Computed values

Calculations on a Bi dopant on a Ni site in Cu3Au-type Ni3Pt (on 1 of 24 sublattice sites) with DFT-r2SCAN (remark: doubtful) yield a net spin magnetisation per cell of 21.1 μB. Calculations on a Sb dopant on a Te site in CuSrTeF (P4/nmm) (on 1 of 8 sublattice sites) with r2SCAN+D3(BJ)-ATM (remark: doubtful) yield a net spin magnetisation per cell of 0.286 μB and a highest spin magnetic moment among all atomic sites of 0.041 μB. With DFT-HSE06, we obtain for a Hg dopant on an In site (site 1 of 2) in In2Sc3Y3N8 (Pm) (on 1 of 4 sublattice sites) (remark: doubtful) a net spin magnetisation per cell of 0.500 μB and a highest spin magnetic moment among all atomic sites of 0.072 μB. With mBEEF, we obtain for a neutral Al-on-P antisite defect (site 2 of 4) in Al4GaP4As (Cm) (supercell of 30 atoms) (remark: doubtful: the cell isn't fully relaxed) a net spin magnetisation per cell of 2 μB and a highest spin magnetic moment among all atomic sites of 0.181 μB.